Calculations on Mg2BrCl3 (Cm) with PW91 (remark: doubtful: it includes the strain energy of another functional's geometry) yield a mixing energy relative to MgBr₂ and MgCl₂ in the P-3m1 structure of 4.238 meV atom⁻¹.